Computed values

r²SCAN run on orthorhombic In5Au2Cs (Immm) finished: mean atomic volume = 27 Å3/atom
r2SCAN+rVV10 run on monoclinic ZnAg2SiSe4 (Pc) finished: incompressibility = 60 GPa
r²SCAN run on tetragonal ZnAg2SiTe4 (I-4), temperature: 300, carriers: electrons, doping: 19 finished: n-type power factor anisotropy at room temperature (AMSET, best-axis peak over worst-axis value at the same doping) = 1.6, peak dimensionless figure of merit for electron carriers at room temperature with an assumed phonon thermal conductivity κ_ph = 0.24, conduction-band deformation potential = 5.6 eV, clamped-ion permittivity ε_∞ used for AMSET transport calculations = 9.3
HSEsol run on rhombohedral GaGeSe (R-3m) finished: total magnetic moment per atom = 0.0 Bohr magnetons per atom
r²SCAN run on triclinic Zr8MgY7N16 (P-1) finished: rigidity modulus = 154 GPa, elastic modulus = 371 GPa
r2SCAN+rVV10 run on Sn8Po(CN)(SCN)7F8 (Cm) finished: total magnetic moment per atom = 0.0 Bohr magnetons per atom
r2SCAN+U+rVV10 run on trigonal FeBi2O6 (P321) finished: maximum magnetic moment on an individual atom = 3.96 μB, magnetisation μ_0M = 0.45 T, Fermi-level spin polarization magnitude = 12 %, energy of the lowest non-ferromagnetic order relative to the ferromagnetic state = 7 meV per magnetic atom
r²SCAN run on tetragonal Ga2Sr3O6(001) surface (I4/mmm) finished: electron affinity at the semilocal level = 2.42 eV, E_vac − E_VBM (semilocal DFT) = 4.21 eV
PBEsol+U+V (U and V by linear response) run on triclinic Ni8Co3GeP8O32 (P1), element: Ni finished: highest PBEsol+U+V on-site magnetic moment = 2.63 μB
an optimally tuned hybrid (PBE-based) run on trigonal Mg4Bi2O9 (P-3c1) finished: tuned SR EXX fraction = 24.6 %, mean-square spread of the Wannier orbital chosen for optimal tuning = 0.95 Å²
r²SCAN run on trigonal Al2CaGe2(10-11) surface (P-3m1) finished: E_vac − E_F = 3.6 eV
r²SCAN run on Ta3Mo (Immm) finished: incompressibility = 218 GPa
r2SCAN+U run on orthorhombic BeCu7Sr8F32 (Immm) finished: ΔE_f = -3.2 eV per atom
r²SCAN run on HfTiN2 (R-3m), dilute Mn solute finished: Mn solution energy E_sol = 0.11 eV, ΔH_sol(Mn) at saturation = 0.11 eV, lattice volume change per dissolved manganese atom = -2.3 Å^3
r2SCAN+rVV10 run on monoclinic Ti3Ca2O8 (C2/m) finished: rigidity modulus = 59 GPa, elastic modulus = 155 GPa
r²SCAN run on monoclinic RuGe2 (C2/m) finished: rigidity modulus = 103 GPa, elastic modulus = 253 GPa